DFT results

1. cobalt manganese nickel sulfide (CoMnNiS<sub>4</sub>) (Imma, #74): MACE-MPA-0 (machine-learned potential) (remark: without LO-TO splitting) highest zone-center phonon 329 cm-1
2. indium aluminum gallium oxide (In<sub>4</sub>Al<sub>3</sub>GaO<sub>12</sub>) (R3, #146): PBE calculated smallest direct gap 2.163 eV
3. rock-salt thallium monobromide: PET-OMat-S (machine-learned potential) longitudinal speed of sound in a polycrystal 1.990 km/s, transverse speed of sound in a polycrystal 1.021 km/s, elastic Debye temperature 100.6 K [experiment: TlBr (CsCl type, Pm-3m): longitudinal speed of sound = 2.142 km/s (single crystal, 298 K, Hill average of single-crystal constants, ultrasonic pulse), transverse speed of sound = 1.096 km/s (single crystal, 298 K, Hill average of single-crystal constants, ultrasonic pulse); TlBr (Pm-3m): Debye temperature = 114 K (from elastic constants)]
4. ordered Mo<sub>0.75</sub>W<sub>0.25</sub>S<sub>2</sub> (Imm2, #44), -0.75% uniaxial strain along [001]: PBE+D3(BJ) calculated smallest direct gap 1.481 eV
5. In<sub>3</sub>NPSb (P3m1, #156): PET-MAD-S 1.6 (machine-learned potential) volume 24.6 Å³/atom
6. HAlS2 (Pnma): PBEsol+D3(BJ) (remark: doubtful: it includes the strain energy of another functional's geometry) formation energy -0.83 eV/atom
7. Al<sub>3</sub>PSb<sub>2</sub> (I4/mmm, #139): PET-OMAD-S (machine-learned potential) formation energy -0.04 eV/atom
8. ZrSi3C4 (P3m1): PBE volume 11.9 Å³/atom
9. NiBN<sub>2</sub> (P-6m2, #187): LDA (remark: doubtful: it includes the strain energy of another functional's geometry) formation energy 0.13 eV/atom
10. Zr4Ti2NbN7 (R-3m), -1% biaxial strain in the (0001) plane: MACE-MPA-0 (machine-learned potential) energy relative to the unstrained cell 2.724 meV/atom, mean in-plane stress, positive in tension -3.899 GPa
11. ordered ZrS<sub>1.75</sub>Se<sub>0.25</sub> (R3m, #160): PBE formation energy -1.53 eV/atom
12. tungsten rhenium oxide (WReO<sub>6</sub>) (P4/mmm, #123), at 12 GPa: LAK density of states within about 0.2 eV of the Fermi level 0.162 states/eV per atom